First-principles data

isolated Rh atom on pristine W$_2$N(001) (tetragonal, prototype β-Mo$_2$N) by rev-vdW-DF2 (remark: the surface is metastable, as it has a lower form) => d$_{min}$(adatom–W) at the lowest-energy adsorption site 2.63 Å, elevation above the unadsorbed surface's outermost atom at the energetically lowest site 1.43 Å, Bader charge at the lowest-energy site -0.59 e, absolute value of the Hirshfeld-projected spin moment on the adatom, most stable site 0.00 μ_B
single Ru adatom on W(110) with In in a quarter of its top layer by r2SCAN+rVV10 (remark: the added element's arrangement is assumed) => nearest-neighbor W distance at the saddle point of the minimum-barrier hop 2.21 Å, height above the topmost atom of the clean surface at the saddle point of the lowest-barrier hop 1.33 Å, Bader charge at the transition state for the most favourable hop -0.38 e, abs(m$_s$) of the adatom from Hirshfeld partitioning, saddle point of the lowest-barrier hop 0.84 μ_B
one W adatom on pseudomorphic 2 ML W/Mo(110) by r2SCAN+rVV10 (remark: the added element's arrangement is assumed) => d$_{min}$(adatom–W) at the lowest-energy adsorption site 2.44 Å, elevation above the unadsorbed surface's outermost atom at the energetically lowest site 1.84 Å, Bader charge at the lowest-energy site -0.20 e, absolute value of the Hirshfeld-projected spin moment on the adatom, most stable site 0.00 μ_B
single Mo adatom on Ta(110) with W in a quarter of its top layer by r2SCAN+rVV10 (remark: the added element's arrangement is assumed) => d$_{min}$(adatom–W) at the lowest-energy adsorption site 2.40 Å, elevation above the unadsorbed surface's outermost atom at the energetically lowest site 1.66 Å, Bader charge at the lowest-energy site -0.41 e, absolute value of the Hirshfeld-projected spin moment on the adatom, most stable site 0.00 μ_B
single Ru adatom on a pseudomorphic W monolayer on Ru(0001) by r2SCAN+rVV10 (remark: the added element's arrangement is assumed) => nearest-neighbor W distance at the saddle point of the minimum-barrier hop 2.37 Å, height above the topmost atom of the clean surface at the saddle point of the lowest-barrier hop 1.84 Å, Bader charge at the transition state for the most favourable hop -0.55 e, abs(m$_s$) of the adatom from Hirshfeld partitioning, saddle point of the lowest-barrier hop 0.00 μ_B